We ran the study of a defect (r2SCAN+rVV10, against HSE06's band edges) on substitutional Be on the B site in zinc-blende boron phosphide and found that its defect formation energy for a midgap Fermi level, minimized over the allowed atomic chemical potentials is 0.88 eV. When Li on Be's site in MgBeSe2 in Pna21 is calculated with the study of a defect (r2SCAN+rVV10, against HSE06's band edges, with one trapped carrier's self-interaction removed), the defect formation energy for a midgap Fermi level, minimized over the allowed atomic chemical potentials is -0.30 eV. We ran the study of a defect (r2SCAN+rVV10, against HSE06's band edges) on H in an interstitial position in Ba2Se2S in #109 and found that its defect formation energy for a midgap Fermi level, minimized over the allowed atomic chemical potentials is 0.45 eV. When substitutional Na on the Ca site in Ca4S3F2 in #166 is calculated with the study of a defect (r2SCAN, against HSE06's band edges, with one trapped carrier's self-interaction removed), the defect formation energy for a midgap Fermi level, minimized over the allowed atomic chemical potentials is -0.46 eV. When a native H interstitial in Na2BeH4 in #11 is calculated with the study of a defect (r2SCAN+rVV10, against HSE06's band edges), the defect formation energy for a midgap Fermi level, minimized over the allowed atomic chemical potentials is 1.11 eV. When H in an interstitial position in Cd4BeTe5 in #44 is calculated with the study of a defect (r2SCAN, against HSE06's band edges), the defect formation energy for a midgap Fermi level, minimized over the allowed atomic chemical potentials is 1.65 eV. When substitutional Se on the Br site in orthorhombic cesium lead bromide is calculated with the study of a defect (r2SCAN+rVV10, against HSE06's band edges, with one trapped carrier's self-interaction removed), the defect formation energy for a midgap Fermi level, minimized over the allowed atomic chemical potentials is 0.31 eV, the acceptor-related emission peak energy is 0.98 eV and the classical capture barrier is 0.29 eV. When H in an interstitial position in Tl2TeI6 in #14 is calculated with the study of a defect (r2SCAN+rVV10, against HSE06's band edges), the defect formation energy for a midgap Fermi level, minimized over the allowed atomic chemical potentials is 1.52 eV. When substitutional Tl on the Pb site in Pb2PdCl6 in #12 is calculated with the study of a defect (r2SCAN, against HSE06's band edges), the defect formation energy for a midgap Fermi level, minimized over the allowed atomic chemical potentials is 0.48 eV. When H in an interstitial position in germanium diiodide (GeI2) in #166 is calculated with the study of a defect (r2SCAN+rVV10, against HSE06's band edges), the defect formation energy for a midgap Fermi level, minimized over the allowed atomic chemical potentials is 1.73 eV. When interstitial H in Al4As3P in P3m1 is calculated with the study of a defect (r2SCAN, against HSE06's band edges), the defect formation energy for a midgap Fermi level, minimized over the allowed atomic chemical potentials is 1.95 eV. We ran the study of a defect (r2SCAN+rVV10, against HSE06's band edges) on H in an interstitial position in γ-cesium lead iodide and found that its defect formation energy for a midgap Fermi level, minimized over the allowed atomic chemical potentials is 2.09 eV. We ran the study of a defect (r2SCAN+rVV10, against HSE06's band edges) on H in an interstitial position in indium sulfide iodide (InSI) in #14 and found that its defect formation energy for a midgap Fermi level, minimized over the allowed atomic chemical potentials is 0.98 eV. We ran the study of a defect (r2SCAN+rVV10, against HSE06's band edges) on Sb on Te's site in Ra2TeSe in R-3m and found that its defect formation energy for a midgap Fermi level, minimized over the allowed atomic chemical potentials is 0.81 eV.